[r2SCAN+rVV10] LiCl (100) (Fm3̄m) with a MoTe₂ (001) (P2₁/m) overlayer (remark: this method failed a lab check: work of separation): interfacial work of separation = 0.218 J m-2
[r2SCAN+rVV10] LiC (112) (Immm) with a GaS (0001) (P6₃/mmc) overlayer, fit 4: interfacial work of separation = 0.181 J m-2, shortest distance across the interface = 3.01 Å, potential step due to the interface dipole = -0.206 eV
[r2SCAN+rVV10] Cr (100) (Im3̄m) with a Cu (111) (Fm3̄m) overlayer, fit 2: interfacial work of separation = 2.94 J m-2, shortest distance across the interface = 2.41 Å, V_CPD = 1.20 eV
[r2SCAN+rVV10] BaO₂ (001) (I4/mmm) with a SrO (100) (Fm3̄m) overlayer: interfacial work of separation = 1.16 J m-2, shortest distance across the interface = 2.37 Å, potential step due to the interface dipole = -0.657 eV
[r2SCAN+rVV10] I-42d CuAlS2(110) on Cmcm Ta3N5(001): interfacial work of separation = 1.71 J m-2, shortest distance across the interface = 1.87 Å, potential step due to the interface dipole = 1.85 eV
[r2SCAN+rVV10] Pnma NaMgF3(010) on I41/a SrWO4(001): interfacial work of separation = 1.20 J m-2, shortest distance across the interface = 2.09 Å, potential step due to the interface dipole = 0.0478 eV
[r2SCAN+rVV10] Ag₂SeO₄ (011) (Fddd) with a BaF₂ (110) (Fm3̄m) overlayer: interfacial work of separation = 0.739 J m-2, shortest distance across the interface = 2.36 Å, potential step due to the interface dipole = -1.60 eV
[r2SCAN+rVV10] CdF₂ (110) (Fm3̄m) with a Ti₃AlC₂ (0001) (P6₃/mmc) overlayer (remark: this method failed a lab check: work of separation): interfacial work of separation = 3.71 J m-2
[r2SCAN+rVV10] Zr₃GeO₈ (001) (I4̄2m) with a SrO (100) (Fm3̄m) overlayer: interfacial work of separation = 1.40 J m-2, shortest distance across the interface = 2.17 Å, potential step due to the interface dipole = -2.94 eV
[r2SCAN+rVV10] BeO (112̄0) (P6₃mc) with a Fe (100) (Im3̄m) overlayer (remark: this method failed a lab check: work of separation): interfacial work of separation = 0.787 J m-2
[r2SCAN+rVV10] HfSe₃ (001) (P2₁/m) with an Y₆WO₁₂ (101̄1) (R3̄) overlayer: interfacial work of separation = 0.405 J m-2, shortest distance across the interface = 2.86 Å, potential step due to the interface dipole = 0.121 eV
[r2SCAN+rVV10] LuTaO₄ (010) (P2/c) with a Pt (110) (Fm3̄m) overlayer (remark: this method failed a lab check: work of separation): interfacial work of separation = 1.00 J m-2
[r2SCAN+rVV10] Na₂HgO₂ (001) (I4/mmm) with a KF (100) (Fm3̄m) overlayer: interfacial work of separation = 0.295 J m-2, shortest distance across the interface = 2.48 Å, potential step due to the interface dipole = -0.387 eV
[r2SCAN+rVV10] MoS₂ (0001) (P6₃/mmc) with a PbF₂ (111) (Fm3̄m) overlayer: interfacial work of separation = 0.301 J m-2, shortest distance across the interface = 3.04 Å, potential step due to the interface dipole = 0.185 eV
[r2SCAN+rVV10] Pnma LaYO3(100) on Pm-3m Ca3BiN(110): interfacial work of separation = 0.779 J m-2, shortest distance across the interface = 2.23 Å, potential step due to the interface dipole = 0.410 eV
[r2SCAN+rVV10] HfZrO₄ (001) (P2₁) [ferroelectric hafnia (100)] with a SrF₂ (111) (Fm3̄m) overlayer: interfacial work of separation = 1.31 J m-2, shortest distance across the interface = 2.16 Å, potential step due to the interface dipole = -1.92 eV